First-principles data

With HSE06, we obtain for As on Si's site next to C on O's site in α-quartz SiO2 (P3221) (charge 0, spin 1/2, about C1 symmetry, nucleus: O with 1 Si at 1.61 Å and 1 As at 1.80 Å, 2.74 Å from the atom with the most spin) an isotropic ¹⁷O hyperfine constant A_iso of -14.8 MHz, an anisotropic ¹⁷O hyperfine coupling constant b (A∥ = a + 2b) of -5.26 MHz, a ¹⁷O quadrupole coupling constant of -6.13 MHz, an electric field gradient asymmetry parameter of 0.49, a site spin magnetisation (Voronoi-cell integration) of 0.029 electrons and a net s-electron spin within the atom's projector augmented-wave sphere of 0.002 electrons. Calculations on V_O defect in amorphous In-Ga-Zn oxide, In/Ga/Zn = 1/3/2 (average over sites) with HISS (remark: a learned potential made the glass; not checked against measurements) yield a (0/+2) defect level below the bottom of the conduction band of 0.64 eV, an energy separation EC − ET for the +2/0 transition, each charge state having made any downhill hop of 0.47 eV and a +2/0 transition level below the conduction band, with both charges kept at one site of 0.74 eV. Calculations on rock salt AlN with Sc on 50% of the cation sites (stress-free, one quasi-random Al24Sc24N48 cell) with r2SCAN+rVV10 (remark: this method missed its lab check) yield an energy relative to the wurtzite-type (B4) structure of -5.9 meV per formula unit. With CCSD(T)//PBE0-D3(BJ), we obtain for the gas-phase reaction Al(CH3)3 → Al(CH2)(CH3) + CH4 (remark: the same calculation in ωB97M-V missed its lab check on main-group barriers) a ΔH‡_298 (single step) of 320.1 kJ/mol.